Simulation summary

formula, symmetry, system, method, remark, formation energy [eV]
CsBiO2, C2/c, "neutral Cu interstitial, 32-atom cell, from the pure elements", r2SCAN, -, 1.9
CaMgY2, P4mm, "neutral Y-on-Mg antisite, 32-atom cell, from the pure elements", PET-OMat-S (machine-learned potential), -, 0.7
In7P6Sb, R3m, "neutral P vacancy (site 2 of 6), 42-atom cell, from the pure elements", PET-OMat-S (machine-learned potential), -, 2.2
ScPd14Ag, P4/mmm, "neutral Pd vacancy (site 1 of 5), 32-atom cell, from the pure elements", BEEF-vdW, doubtful: it includes the strain energy of another functional's geometry, 1.2
K₂AcLaS₄, "P2/m, No. 10", "neutral Ac-site vacancy (V_Ac), vs. pure elements, 32 atoms/cell", MACE-MPA-0 (machine-learned potential), -, 8.6
SrScSb, "P4/nmm, No. 129", "neutral Sc-on-Sb antisite defect (Sc_Sb), vs. pure elements, 24 atoms/cell", MS-B86bl, doubtful: it includes the strain energy of another functional's geometry, 4.2
Mg₆Bi₂N, "Fm3̄m, No. 225", "neutral Mg-on-Bi antisite defect (Mg_Bi), vs. pure elements, 36 atoms/cell", PET-OMAD-S (machine-learned potential), -, 1.1
In₃Ga₂P₅, "C2, No. 5", "neutral In-site vacancy (V_In) (site 2 of 2), vs. pure elements, 30 atoms/cell", MACE-MPA-0 (machine-learned potential), -, 2.4
Ag₂MnSbSe₄, "Pmn2₁, No. 31", "neutral Ag-site vacancy (V_Ag), vs. pure elements, 32 atoms/cell", PET-OMat-S (machine-learned potential), -, 0.5
CaTaPd₆, "P4/mmm, No. 123", "neutral H at an interstitial site (Hᵢ), vs. pure elements, 32 atoms/cell", r2SCAN, doubtful, -0.1
Pb₇S₂Se₂Te₃, "C2/m, No. 12", "neutral Pb-site vacancy (V_Pb) (site 1 of 4), vs. pure elements, 42 atoms/cell", SCAN+rVV10, doubtful: it includes the strain energy of another functional's geometry, 2.3
Cd₄Hg₂Se₃Te₃, "P3m1, No. 156", "neutral Te self-interstitial (Teᵢ), vs. pure elements, 36 atoms/cell", r2SCAN+D3(BJ), -, 1.6